First-principles data

DFT-HSE06 predicts that an In atom (bonded to 4 O at 1.98 to 2.20 Å; 3.3 Å from the defect's centre; 6.7 Å into the amorphous In3GaZn2O8 from the other interface) at an O vacancy (charge 0; 6.8 Å into the amorphous In3GaZn2O8 from the interface) in a stack of amorphous Al2O3 on amorphous In3GaZn2O8 (remark: one small model of the interface; includes a wider rearrangement of the stack; atoms move off their sites) has an IAO atomic charge of indium in the electronic ground state of 1.17 e. DFT-HSE06 gives an In atom (bonded to 7 O at 2.19 to 2.47 Å; bonded to the added O; 5.4 Å into the amorphous InGa3Zn2O8 from the other interface) at interstitial O (charge -2; 6.5 Å into the amorphous InGa3Zn2O8 from the interface) in a stack of a-Al<sub>2</sub>O<sub>3</sub>/a-InGa<sub>3</sub>Zn<sub>2</sub>O<sub>8</sub> stack (remark: one small model of the interface; includes a wider rearrangement of the stack; atoms move off their sites) an IAO atomic charge of indium in the electronic ground state of 1.21 e.